Calculated properties

| Formula | System | Functional | Remark | Result |
|---|---|---|---|---|
| isolated neutral Si–Ti diatomic system | pair energy minus the sum of the isolated-atom energies, lowest state found | scalar-relativistic CCSD(T) | not checked against measurements | interaction energy at a separation of 1.1 Å 44.34 eV; interaction energy at a separation of 1.2 Å 27.96 eV; interaction energy at a separation of 1.3 Å 17.77 eV; interaction energy at a separation of 1.4 Å 11.24 eV; interaction energy at a separation of 1.5 Å 6.708 eV; interaction energy at a separation of 1.8 Å 0.205 eV |
| isolated neutral Si–La diatomic system | pair energy minus the sum of the isolated-atom energies, lowest state found | scalar-relativistic ωB97M-V | not checked against measurements | interaction energy at a separation of 0.25 Å 8258.7 eV; interaction energy at a separation of 0.3 Å 5487.1 eV; interaction energy at a separation of 0.35 Å 3725.8 eV; interaction energy at a separation of 0.4 Å 2598.4 eV; interaction energy at a separation of 0.45 Å 1877.4 eV; interaction energy at a separation of 0.5 Å 1400.7 eV |
| an isolated pair of neutral Sn and Os atoms | lowest electronic state found, relative to the separate atoms | scalar-relativistic ωB97M-V | not checked against measurements | interaction energy at a separation of 0.9 Å 464.7 eV; interaction energy at a separation of 1 Å 293.7 eV |
| isolated neutral Hg–Pb diatomic system | pair energy minus the sum of the isolated-atom energies, lowest state found | scalar-relativistic r²SCAN | not checked against measurements | interaction energy at a separation of 1 Å 416.0 eV; interaction energy at a separation of 1.1 Å 268.8 eV |
| an isolated pair of neutral Ni and Hg atoms | lowest electronic state found, relative to the separate atoms | scalar-relativistic MP2 | not checked against measurements; less sure, as one determinant describes the pair poorly | interaction energy at a separation of 1.8 Å 4.750 eV |
| an isolated pair of neutral Cd and Cs atoms | lowest electronic state found, relative to the separate atoms | scalar-relativistic CCSD(T) | not checked against measurements | interaction energy at a separation of 0.45 Å 4844.2 eV; interaction energy at a separation of 0.5 Å 3586.6 eV; interaction energy at a separation of 0.6 Å 2025.2 eV; interaction energy at a separation of 0.7 Å 1190.9 eV; interaction energy at a separation of 0.8 Å 751.3 eV; interaction energy at a separation of 0.9 Å 478.8 eV |
| isolated neutral N–Rb diatomic system | pair energy minus the sum of the isolated-atom energies, lowest state found | scalar-relativistic r²SCAN | not checked against measurements | interaction energy at a separation of 0.15 Å 8686.9 eV; interaction energy at a separation of 0.2 Å 5034.6 eV; interaction energy at a separation of 0.25 Å 3258.3 eV; interaction energy at a separation of 0.3 Å 2185.1 eV; interaction energy at a separation of 0.35 Å 1496.8 eV; interaction energy at a separation of 0.4 Å 1054.3 eV |
| isolated neutral Mn–Co diatomic system | pair energy minus the sum of the isolated-atom energies, lowest state found | scalar-relativistic CCSD(T) | not checked against measurements | interaction energy at a separation of 1.2 Å 20.57 eV; interaction energy at a separation of 1.3 Å 12.65 eV; interaction energy at a separation of 2 Å 0.659 eV |